DFT results

We ran r2SCAN+rVV10 on non-crystalline Ge₁₄As₈Se₇₈ (remark: a learned potential made the glass) and found that its mass density (ρ) is 4.18 g/cc.
When non-crystalline 71.8SiO₂·28.2Al₂O₃ is calculated with r2SCAN+rVV10 (remark: a learned potential made the glass), the mass density (ρ) is 2.53 g/cc.
When non-crystalline 48.5HfO₂·32SiO₂·16.5SrO·3.1Al₂O₃ is calculated with r2SCAN+rVV10 (remark: a learned potential made the glass), the mass density (ρ) is 5.903 g/cc, the Young modulus is 95.577 GPa, the mean coordination of the cations is 5.561, the bond length averaged over all bonds is 2.087 angstrom and the E_form is -3.416 eV atom⁻¹.
We ran r2SCAN+rVV10 on amorphous Ge34Ga20Te30Se16 (remark: a learned potential made the glass) and found that its mass density (ρ) is 5.24 g/cc.